## Mo, [110], [001] shear strain component = +1.5%
PBEsol results
electron-phonon coupling constant λ: 0.430
electrons' mean free path at 300 K: 12.65 nm
experimental value: unstrained Mo (bcc, Im-3m): electron–phonon coupling constant = 0.41 (by McMillan's formula, from McMillan equation with mu* = 0.13)